First-principles data

crystal  symmetry  theory  theoretical band gap [eV]
BiAgSeS  P3m1, trigonal  r2SCAN+SOC  0.25